DFT results

* In₄RhSc₅ (P4/mmm): r²SCAN per-atom electron population of the occupied In(5p) states 2.5, indium 5p band centre (filled states only, Fermi level at zero) -2.57 eV
* C₄H₅IN₄O₂ (P1̄): r²SCAN+rVV10 per-atom electron population of the occupied N(2p) states 2.7, occupied N 2p band centre relative to the VBM -5.03 eV, per-atom electron population of the occupied I(5p) states 4.7, occupied I 5p band centre relative to the VBM -1.26 eV
* TiNb₃P₆O₂₄ (P1): r²SCAN+U per-atom electron population of the occupied Ti(3d) states 2.0, occupied Ti 3d band centre relative to the VBM -3.73 eV, per-atom electron population of the occupied Nb(4d) states 2.5, occupied Nb 4d band centre relative to the VBM -7.51 eV, per-atom electron population of the occupied P(3p) states 1.0, occupied P 3p band centre relative to the VBM -8.14 eV
* RhPdGeO₆ (P4₂nm): r²SCAN per-atom electron population of the occupied Ge(4p) states 0.9, occupied Ge 4p band centre relative to the VBM -6.07 eV, per-atom electron population of the occupied O(2p) states 4.9, occupied O 2p band centre relative to the VBM -4.17 eV
* Ag5AuTe6 (P-1): r²SCAN+rVV10 per-atom electron population of the occupied Te(5p) states 4.5, tellurium 5p band centre (filled states only, Fermi level at zero) -2.95 eV
* Hf2Au2Al (Cmmm): r²SCAN per-atom electron population of the occupied Hf(5d) states 3.1, hafnium 5d band centre (filled states only, Fermi level at zero) -2.30 eV, per-atom electron population of the occupied Au(5d) states 9.5, gold 5d band centre (filled states only, Fermi level at zero) -5.47 eV, per-atom electron population of the occupied Al(3p) states 2.5, aluminum 3p band centre (filled states only, Fermi level at zero) -3.14 eV
* AgCoRuF6 (P-31c): r²SCAN+U per-atom electron population of the occupied Ag(4d) states 9.9, occupied Ag 4d band centre relative to the VBM -1.60 eV, per-atom electron population of the occupied Co(3d) states 7.1, occupied Co 3d band centre relative to the VBM -3.67 eV, per-atom electron population of the occupied Ru(4d) states 6.0, occupied Ru 4d band centre relative to the VBM -2.31 eV
* Ca₈SrBa₄ (R3̄m): r²SCAN per-atom electron population of the occupied Ba(5p) states 6.0, barium 5p band centre (filled states only, Fermi level at zero) -14.45 eV
* Sr₃SbN (P6₃/mmc): r²SCAN+rVV10 per-atom electron population of the occupied Sb(5s) states 1.8, occupied Sb 5s band centre relative to the VBM -8.51 eV, per-atom electron population of the occupied Sb(5p) states 4.9, occupied Sb 5p band centre relative to the VBM -1.68 eV, per-atom electron population of the occupied N(2p) states 4.8, occupied N 2p band centre relative to the VBM -1.49 eV
* ScCuSrTe₂Se (Cmcm): r²SCAN+rVV10 per-atom electron population of the occupied Te(5p) states 4.9, occupied Te 5p band centre relative to the VBM -2.74 eV, per-atom electron population of the occupied Se(4p) states 5.0, occupied Se 4p band centre relative to the VBM -3.64 eV
* Cm₂Rh₃Cu (R3̄m): r²SCAN per-atom electron population of the occupied Cu(3d) states 9.6, copper 3d band centre (filled states only, Fermi level at zero) -3.04 eV
* ZnPbRbBr₅ (C2/c): r²SCAN+rVV10 per-atom electron population of the occupied Rb(4p) states 6.0, occupied Rb 4p band centre relative to the VBM -9.66 eV, per-atom electron population of the occupied Pb(6s) states 2.0, occupied Pb 6s band centre relative to the VBM -6.47 eV, per-atom electron population of the occupied Pb(6p) states 1.4, per-atom electron population of the occupied Zn(3d) states 10
* AgPdZr₄ (P4/mmm): r²SCAN per-atom electron population of the occupied Zr(4d) states 3.1, zirconium 4d band centre (filled states only, Fermi level at zero) -1.60 eV, per-atom electron population of the occupied Pd(4d) states 9.2, palladium 4d band centre (filled states only, Fermi level at zero) -3.80 eV, per-atom electron population of the occupied Ag(4d) states 9.7, silver 4d band centre (filled states only, Fermi level at zero) -5.37 eV
* K₅FrI₆ (C2/m): r²SCAN+rVV10 per-atom electron population of the occupied K(3p) states 6.0, occupied K 3p band centre relative to the VBM -12.36 eV, per-atom electron population of the occupied I(5p) states 5.7, occupied I 5p band centre relative to the VBM -0.56 eV
* thallium antimony telluride (R3̄m): r²SCAN+rVV10 per-atom electron population of the occupied Te(5s) states 1.8, occupied Te 5s band centre relative to the VBM -11.32 eV, per-atom electron population of the occupied Te(5p) states 4.3, occupied Te 5p band centre relative to the VBM -2.75 eV
* NpCsBr₄ (Cmcm): r²SCAN+U per-atom electron population of the occupied Cs(5p) states 6.0, occupied Cs 5p band centre relative to the VBM -7.69 eV, per-atom electron population of the occupied Np(6d) states 1.7, per-atom electron population of the occupied Np(5f) states 4.2, occupied Np 5f band centre relative to the VBM -0.42 eV, per-atom electron population of the occupied Br(4p) states 5.4